At the r²SCAN+rVV10 level, GaIn3Sb4 [P-43m] shows a net spin moment of 0.0 Bohr magnetons per atom.

At the PBEsol+DMFT at 600 K with a fixed double counting level, ReTaTi4 [C2/m] shows a magnetic-ion character at the poorer band edge in DMFT, set to 0 if gapless or if a wide band determines the gap of 0.00 %.

At the r2SCAN level, RhCoMn2As2 [Pm] shows a mean atomic volume of 14 Å^3/atom.

At the r²SCAN+rVV10 level, the (101) surface of PbTi3O7 [P21/m] shows a surface energy γ of 0.9 J/m².

According to r2SCAN, BaSi4O9 [P321] has a net spin moment of 0.0 Bohr magnetons per atom.

At the r2SCAN level, Ca2SrO3 [P-3m1] shows a crystal density of 4.02 g cm⁻³, an energy above the lowest-energy combination of other phases of 25 meV/atom and an atomization energy per atom of 5.53 eV per atom.

According to r2SCAN, AuSb [Fm-3m] has a net spin moment of 0.0 Bohr magnetons per atom.

At the r²SCAN+rVV10 level, MnZnCdTe3 [Imm2] shows a maximum local moment m_max of 4.32 Bohr magnetons, a net magnetization of 0.00 T and an energetic preference for ferromagnetism over the lowest-lying alternative ordering of -63 meV per magnetic atom.